DFT results

With DFT-r2SCAN, we obtain for a (100)-oriented Ag2GeS3 surface (Cmc2_1, no. 36) (remark: on (100), next to Ge and S) a r2SCAN H2(g) dissociative chemisorption barrier of 1.707 eV, a dissociative chemisorption energy of H2 with fragments on neighbouring sites at the r²SCAN level of 1.38 eV and a transition-state (TS) energy for H2 splitting at the r2SCAN level of 1.71 eV.
Calculations on a (11-20)-oriented Pb2GeTe3 surface (P3m1, no. 156) with DFT-r2SCAN (remark: on (11−20), next to Ge and Te) yield a r2SCAN H2(g) dissociative chemisorption barrier of 1.174 eV, a dissociative chemisorption energy of H2 with fragments on neighbouring sites at the r²SCAN level of 0.91 eV and a transition-state (TS) energy for H2 splitting at the r2SCAN level of 1.17 eV.